First-principles data

CaMgGa2(110) surface (Fm-3m), 9.8 Å thick film by DFT (LDA) (remark: doubtful) -> WF 3.0 eV
Y2Pd2Cu3(100) surface (C2/m), 13.3 Å thick film by DFT-PBEsol -> WF 3.4 eV
Fe3Co4 (I4/mmm), (101) surface, 8.3 Å film by DFT-PBEsol -> WF 4.3 eV
FePtCu2(100) surface (I-4m2), 3.7 Å thick film by DFT-r2SCAN -> WF 4.7 eV
Hf2Ti3CN4(110) surface (I4mm), 8.7 Å thick film by DFT-PBEsol -> WF 2.7 eV
Sc2NbZn(110) surface (P4/mmm), 8.7 Å thick film by DFT-HSE06 -> WF 3.8 eV
Mg2YPd (Cmcm), (001) surface, 12.4 Å film by DFT-PBEsol -> WF 3.2 eV
PdZrWSe6 (Cm), ultrathin sheet, 1L by r2SCAN+SOC (remark: doubtful) -> WF 5.6 eV
Y6RuSb2(10-10) surface (P-62m), 14.1 Å thick film by HSE12s -> WF 3.0 eV
Fe3Co3Pt2Ni2 (P4mm), (110) surface, 7.9 Å film by DFT-PBEsol -> WF 5.1 eV
BaCa2Mg, (110)-cut slab, roughly 12 angstroms thick, using the ordered phase's crystallographic axes by MS0 -> WF 2.6 eV
CoNi2Cu(100) surface (I4/mmm), 3.5 Å thick film by DFT-r2SCAN -> WF 4.8 eV